First-principles data

When GeBiSbTe4 (R3m) ((0001) in-plane biaxial strain of -0.5%) is calculated with rev-vdW-DF2, the calculated direct gap Eg,dir is 0.423 eV. In experiments on unstrained GeBiSbTe4 (trigonal, R-3m), the band gap is 0.2 eV. We ran DFT (LDA) on tin dioxide (P4_2/mnm) (keeping the TiO2 lattice) and found that its total (electronic + ionic) dielectric constant is 12.8. Experiment gives unstrained SnO2 (cassiterite, P42/mnm) a static permittivity of 13 (natural mineral grains).